Computed values

DFT (PBE) run on CuBiOTe (100) (space group P4/nmm, no. 129), 6.1 Å film finished: computed band gap = 0.00 eV; vs expt.: bulk CuBiOTe (P4/nmm): band gap = 0.4 eV (approximate value)
HSE06@PBE run on In2SeS (space group P63mc) finished: computed band gap = 1.22 eV